DFT results

formula	space group	case	method	formation energy per atom [eV atom⁻¹]
Cu<sub>3</sub>Si<sub>2</sub>Bi<sub>3</sub>	Pm, monoclinic	-	r2SCAN+rVV10	0.06
AuRuTa<sub>2</sub>	Pmmm, orthorhombic	spin polarization neglected	r2SCAN meta-GGA	-0.21